Relaxed structures from a DFT study of the reaction Si2H6* → SiH3SiH2* + H* on Si-terminated tetragonal MoSi2(112) precovered with 4.0 PF3 per nm²

They can include metastable forms and reference structures, such as a clean host or a free molecule. Learned potentials proposed many of the starting structures, and made any amorphous part.

A slab (F15Mo24P5Si60), relaxed in rev-vdW-DF2 with the first 48 atoms held:
104
Lattice="12.8556 0 0 -3.222 9.6417 0 0 0 27.5" pbc="T T F"
Si 3.178 3.18 6
Si 9.606 3.18 6
Si -0.039 6.394 6
Si 6.389 6.394 6
Si 3.172 9.608 6
Si 9.6 9.608 6
Si 5.609 2.397 6.673
Si 12.036 2.397 6.673
Si 2.392 5.611 6.673
Si 8.82 5.611 6.673
Si -0.825 8.825 6.673
Si 5.603 8.825 6.673
Mo 1.581 1.583 7.321
Mo 8.009 1.583 7.321
Mo 4.793 4.797 7.321
Mo 11.22 4.797 7.321
Mo 1.576 8.011 7.321
Mo 8.004 8.011 7.321
Si 3.982 0.769 7.968
Si 10.41 0.769 7.968
Si 0.765 3.983 7.968
Si 7.193 3.983 7.968
Si 3.977 7.197 7.968
Si 10.404 7.197 7.968
Si 3.196 3.199 8.641
Si 9.624 3.199 8.641
Si -0.02 6.413 8.641
Si 6.407 6.413 8.641
Si 3.191 9.627 8.641
Si 9.619 9.627 8.641
Mo 5.597 2.385 9.289
Mo 12.024 2.385 9.289
Mo 2.38 5.599 9.289
Mo 8.808 5.599 9.289
Mo -0.836 8.813 9.289
Mo 5.591 8.813 9.289
Si 1.57 1.571 9.937
Si 7.997 1.571 9.937
Si 4.781 4.785 9.937
Si 11.209 4.785 9.937
Si 1.564 7.999 9.937
Si 7.992 7.999 9.937
Si 4 0.787 10.609
Si 10.428 0.787 10.609
Si 0.784 4.001 10.609
Si 7.212 4.001 10.609
Si 3.995 7.215 10.609
Si 10.423 7.215 10.609
Mo 12.815 0.002 11.345
Mo 9.634 3.144 11.282
Mo -0.009 6.367 11.297
Mo 6.39 6.447 11.334
Mo 3.172 9.593 11.262
Mo 3.173 3.23 11.375
Si 11.965 2.436 11.788
Si 2.345 5.682 11.776
Si -0.812 8.804 11.832
Si 5.516 8.91 11.841
Si 8.822 5.554 11.912
Si 5.627 2.37 11.996
Si 8.174 7.922 12.491
Si 1.719 1.535 12.571
Si 5.018 4.807 12.645
Si 11.231 4.751 12.705
Si 1.592 7.995 12.662
Si 7.994 1.56 12.808
Mo 4.018 0.726 13.123
Mo -2.359 7.171 13.12
Mo 7.297 3.974 13.154
Mo 10.426 0.72 13.332
Mo 0.803 4.005 13.345
Mo 3.929 7.271 13.275
Si 6.336 0.002 13.835
Si 9.643 3.151 13.856
Si -0.075 6.33 13.865
Si 6.286 7.834 13.885
Si -0.256 1.861 13.982
Si 3.015 5.083 13.957
Si 9.602 9.25 14.025
Si 3.288 2.843 14.057
Si -0.47 8.602 14.349
Si 9.191 5.447 14.455
Si 6.129 2.209 14.781
Si 6.695 5.674 14.855
P 3.699 7.411 15.602
P 10.151 0.741 15.673
P 0.599 4.04 15.691
F 2.277 7.697 16.263
F 8.827 1.237 16.379
F -0.806 4.313 16.369
F 11.141 1.652 16.534
F 4.047 6.158 16.538
F 4.493 8.457 16.49
F 0.988 2.763 16.565
F 1.421 5.072 16.577
F 7.164 9.078 16.557
P -0.787 8.469 16.709
P 7.897 5.684 16.796
F -2.074 9.186 17.245
F 8.517 4.338 17.341
F 8.926 6.782 17.303
F -0.85 7.13 17.518
F 0.295 9.248 17.524
F 6.892 5.907 18.012
